First-principles data

Within DFT-r2SCAN, Pt2 Sr1 Zr1 (P4/mmm, No. 123) is found to have a DOS within ~0.2 eV of EF of 0.523 states/eV per atom, an average electron speed at the Fermi level of 4.996 10⁵ m/s, a free-carrier plasma energy averaged over all directions of 4.601 eV, an intraband plasma energy for polarisation parallel to the basal plane of 5.013 eV, a Drude ħω_p (c-axis component) of 3.639 eV and a direction-averaged ρλ of 14.61 10⁻¹⁶ Ω m². Within DFT-PBEsol, Co1 Ni2 (I4/mmm, No. 139) (+1% (001) biaxial strain, out-of-plane dimension fixed) is found to have a DOS within ~0.2 eV of EF of 1.027 states/eV per atom, an average electron speed at the Fermi level of 3.299 10⁵ m/s, a spin polarization P close to the Fermi level of -69.08 %, a maximum local spin moment of 1.744 Bohr magnetons, a strain energy Es of 3.381 meV/atom and a mean in-plane normal stress in the tension-positive convention of 4.997 GPa. Within DFT-PBEsol, MoGeSi (Cmmm) is found to have a DOS within ~0.2 eV of EF of 0.134 states/eV per atom, a G_Hill of 169.2 GPa, an E_VRH of 395.7 GPa, a free-carrier plasma energy averaged over all directions of 2.315 eV, a direction-averaged ρλ of 53.30 10⁻¹⁶ Ω m² and a νH of 0.169. Within HSEsol, Cu1 Ga1 Pt2 (Fm-3m, No. 225) is found to have a DOS within ~0.2 eV of EF of 0.384 states/eV per atom and an average electron speed at the Fermi level of 7.465 10⁵ m/s.